Simulation summary

Calculations on an ordered monolayer of the thiol C10H5F17S (R-SH → RS* + H*, R = 1H,1H,2H,2H-perfluorodecyl, H* on a surface anion) on bare hexagonal La<sub>2</sub>O<sub>3</sub>(0001) (molecular coverage 2.49 nm⁻², 1 per periodic cell) with rev-vdW-DF2 (remark: includes a rearrangement of the surface) yield a number of gauche defects in the tails of 0 per cell, a mean molecule–substrate bond count of 3 per molecule and an average adsorbate–substrate bond length d(S–La) of 3.10 Å. Calculations on the combined attack of HF and H<sub>3</sub>O⁺ in water that cleaves the Ge–N bond of the oxidized germanium nitride surface model GeF<sub>3</sub>-NHGe(OH)<sub>3</sub> (associative mechanism, 3 additional explicit waters, preformed etchant complex at 1 mol/L) with PBE0-D3(BJ)/SMD//B3LYP-D4 (remark: this method missed its lab check; no saddle was found, so a constrained structure stands in for it) yield a Gibbs free energy of the fourth transition state (Ge-N bond cleavage) relative to the separated reactants at 25 °C of -8.9 kJ/mol. With DFT-PBEsol, we obtain for a kink in the alternating A- and B-type close-packed steps on the (0001) surface of Co (cobalt metal) (space group No. 194) (no reconstruction, from the (-1 3 -2 18) vicinal surface with 7.7 Å wide terraces and a kink-kink distance of 6.1 Å, average of A- and B-type steps) a decrease in kink formation energy upon structural relaxation of 23 meV and a number of missing neighbors within 2.92 Å per kink, in excess of those of the straight step of 1. Calculations on a substitutional tungsten impurity at the aluminum site in alpha-aluminum(III) oxide (M<sub>tot</sub> = 2 μ_B at q = +1, M<sub>tot</sub> = 3 μ_B at q = 0) with DFT-r2SCAN (remark: a lower state was found) yield a generalised configuration coordinate offset ΔQ between the +1 and 0 charge states of 0.90 amu^½ Å and a largest shift in atomic position between the relaxed +1 and 0 charge states of 0.07 Å.